According to vdW-DF-cx, the Rh5Sn(010) surface in No. 12 (5.8-Å-thick slab) has a work function of 5.07 eV. According to SOGGA, the Mg5In2Ga(100) surface in No. 139 (11.1-Å-thick slab) has a work function of 3.83 eV. At the HSE level, the ScZr2In3(010) surface in No. 65 (13.3-Å-thick slab) shows a work function of 3.92 eV. According to HSE12s, the SrMgPdGe2(100) surface in No. 119 (6.4-Å-thick slab) has a work function of 3.65 eV.